Simulation summary

Task: estimate the HSE06 ΔSCF on r2SCAN+rVV10 geometries result for a C atom (in C16H42N4Zr; bonded to 2 H, N and C; one of 8 alike) of reacted Zr(NEt2)4 (turned into C16H42N4Zr (with H2 from the slab, on O)) on α-cristobalite SiO2(101) with 4.9 Q³ silanols/nm² (adsorption density 0.61 nm⁻²) (remark: not checked against measurements; other products may be lower).
Answer: core-level C 1s binding-energy shift (relative to C bonded to 2 H, N and C in gaseous Zr(NEt2)4, a mean over 8 such atoms) 1.00 eV

Task: estimate the r2SCAN ΔSCF on r2SCAN+rVV10 geometries result for a C atom (bonded to 3 H and Si; one of 3 alike) of intact adsorbed SiMe3Cl on hydroxylated (-111) facet of m-HfO2 bearing 2.3 terminal and 2.3 bridging OH groups plus 2.3 adsorbed H2O per nm² (adsorption density 0.76 nm⁻²) (remark: not checked against measurements).
Answer: C 1s binding energy shift relative to C bonded to 3 H and one Si in gas-phase SiMe3Cl -0.42 eV, initial-state contribution to the C 1s core-level binding-energy shift relative to C bonded to 3 H and Si in gaseous SiMe3Cl 0.44 eV and ΔEFS, final-state part of the C 1s CLS referenced to C bound to 3 H and Si in gaseous (CH3)3SiCl -0.86 eV

Task: estimate the PBEsol ΔSCF on HSE06 geometries result for a C atom (bonded to 4 Si at 1.84 to 1.91 Å; 3.2 Å from the defect's centre; 1.9 Å into the 4H-SiC from the interface) at a C vacancy (charge -2; 3.7 Å into the 4H-SiC from the interface) in a stack of SiO2/4H-SiC(1-100) (remark: atoms' shifts narrowly missed their lab check; one small model of the interface).
Answer: ΔBE (C 1s, same atom, with defect minus without) -1.02 eV, initial-state part of the defect-induced C 1s BE shift (same atom, with vs. without the defect) -0.97 eV and contribution of final-state screening to the carbon 1s XPS shift compared with the same atom without the defect -0.05 eV

Q: What does HSE06 ΔSCF on r2SCAN+rVV10 geometries give for a C atom (bonded to 3 H and C; 2.4 Å above the adsorbate-free surface's top heavy atom) of intact adsorbed acetylacetone (enol) on hydroxylated α-Al2O3(0001) surface with 5.1 terminal and 5.1 bridging OH groups per nm² (adsorption density 0.73 nm⁻²) (remark: not checked against measurements; a bond of the surface opens)?
A: The ΔBE(C 1s) vs. C bonded to 3 H and C in Hacac(g) (heavy neighbor at 1.49 Å) is 0.76 eV.

Task: estimate the HSE06 ΔSCF on r2SCAN+rVV10 geometries result for a C atom (in a molecule with no bond to the surface; bonded to 2 H, O and C; one of 4 alike) of intact adsorbed Si(OEt)4 on β-Si3N4 (0001) with surface densities of 6.0 nm⁻² for NH2 and 6.0 nm⁻² for NH (adsorption density 0.67 nm⁻²) (remark: not checked against measurements).
Answer: C 1s XPS binding-energy shift from gaseous TEOS C bonded to 2 H, O and C -0.97 eV

Q: What does r2SCAN ΔSCF on r2SCAN+rVV10 geometries give for a C atom (bonded to H and 2 C, and to Si of the surface) of intact adsorbed pyridine on bare Si(111), with adatoms and rest atoms (2×2) (adsorption density 0.65 nm⁻²) (remark: not checked against measurements; the real surface's full reconstruction is left out)?
A: The core-level C 1s binding-energy shift (relative to C bonded to H and 2 C in gaseous pyridine, 1.39 and 1.39 Å from its heavy neighbours) is -1.89 eV, the initial-state part of the C 1s shift (relative to C bonded to H and 2 C in gaseous pyridine, 1.39 and 1.39 Å from its heavy neighbours) is 0.46 eV and the final-state (screening) part of the C 1s shift (relative to C bonded to H and 2 C in gaseous pyridine, 1.39 and 1.39 Å from its heavy neighbours) is -2.35 eV.

Q: What does PBEsol ΔSCF on r2SCAN+rVV10 geometries give for a C atom (bonded to H, 2 C and Hf; C-C 1.46 Å, C-Hf 2.42 Å) of intact adsorbed HfCp2Cl2 on hydroxylated (-111) face of monoclinic-phase ZrO2 bearing 4.5 bridging OH groups per square nanometer (adsorption density 0.75 nm⁻²) (remark: not checked against measurements; partly dissociated, with a bond stretched by over 18%; at best metastable, as a reacted form is lower; a bond of the surface opens)?
A: The core-level C 1s binding-energy shift (relative to C bonded to H, 2 C and Hf in gaseous HfCp2Cl2) is -2.36 eV.

Q: What does RPBE ΔSCF on r2SCAN+rVV10 geometries give for a C atom (in a molecule with no bond to the surface; bonded to 3 H and C; one of 2 alike) of intact adsorbed SiMe3(NEt2) on Ru(0001), with a full layer of H in fcc hollows (coverage 0.99 per nm²) (remark: not checked against measurements; at best metastable, as a reacted form is lower)?
A: The core-level C 1s binding-energy shift (relative to C bonded to 3 H and C in gaseous SiMe3(NEt2), after adding the adsorbate-free surface's work function) is -1.12 eV.